Computed values

- Cu2IBr3 [Pm]: r2SCAN+rVV10 average electron effective mass 5.50 m_e
- BiBa6Sb2P [No. 14]: r2SCAN+rVV10 Sb 5s orbital occupancy per atom 1.8, barycentre of the filled part of the Sb 5s band referenced to the valence band edge Ev -7.57 eV, Sb 5p orbital occupancy per atom 4.9, barycentre of the filled part of the Sb 5p band referenced to the valence band edge Ev -0.74 eV, P 3p orbital occupancy per atom 5.0, barycentre of the filled part of the P 3p band referenced to the valence band edge Ev -0.94 eV